{"compound": "monoclinic MoClF2", "space_group": "Cc, no. 9", "method": "r2SCAN+U", "density [g/cm³]": 4.15, "energy above competing phases [meV/atom]": 67}
{"compound": "rhombohedral CaEuO2 (calcium europium oxide)", "space_group": "R-3m, no. 166", "method": "r²SCAN", "density [g/cm³]": 6.20, "energy above competing phases [meV/atom]": 37, "cohesive energy [eV/atom]": 5.57, "states at Fermi level [per eV per atom]": 0.28}